Calculated properties

| compound | space group | system | functional | remark | formation energy [eV] |
|---|---|---|---|---|---|
| RuKTeO6 | P312 | K_{i}⁰ center, 27-atom supercell, referenced to the pure elements | r²SCAN+D3(BJ) | not the ground state; doubtful: it includes the strain energy of another functional's geometry | -3.20 |
| NbZr4N5 | R-3m | Nb_{Zr}⁰ center (site 1 of 2), 30-atom supercell, referenced to the pure elements | r²SCAN | - | 1.35 |
| ZnCdTe2 | P3m1 | Zn_{i}⁰ center, 36-atom supercell, referenced to the pure elements | LDA | doubtful: it includes the strain energy of another functional's geometry | 1.46 |
| Al3CrZn2O8 | R-3m | Zn_{Al}⁰ center, 28-atom supercell, referenced to the pure elements | LDA | doubtful: it includes the strain energy of another functional's geometry | 4.86 |
| InBa2Te4 | P21/m | In_{Te}⁰ center (site 2 of 3), 28-atom supercell, referenced to the pure elements | r²SCAN | doubtful: the k-mesh, or the interpolation on it, may be too coarse | 2.12 |
| InAu3Zr4 | P4/mmm | Au_{i}⁰ center, 32-atom supercell, referenced to the pure elements | LDA | doubtful: it includes the strain energy of another functional's geometry | 1.08 |
| TaHfS2Te2 | P3m1 | V_{S}⁰ center (next to 3 Ta), 24-atom supercell, referenced to the pure elements | r²SCAN+D3(BJ) | - | 3.05 |
| Al8CoHf2 | P4/mmm | V_{Al}⁰ center (site 1 of 3), 33-atom supercell, referenced to the pure elements | r²SCAN | - | 1.32 |
| Pt2SSe3 | P3m1 | H_{i}⁰ center, 24-atom supercell, referenced to the pure elements | optB88-vdW | doubtful: it includes the strain energy of another functional's geometry | 0.85 |
| Ga2Ni4YLa | P-6m2 | Ga_{i}⁰ center, 32-atom supercell, referenced to the pure elements | SevenNet-l3i5 (machine-learned potential) | - | -0.09 |
| Al3In3PSb5 | P3m1 | In_{Sb}⁰ center (site 2 of 5), 36-atom supercell, referenced to the pure elements | WC | doubtful | 1.85 |
| Na2KCsTe2 | P4mm | V_{Na}⁰ center, 24-atom supercell, referenced to the pure elements | LDA | doubtful: it includes the strain energy of another functional's geometry | 2.59 |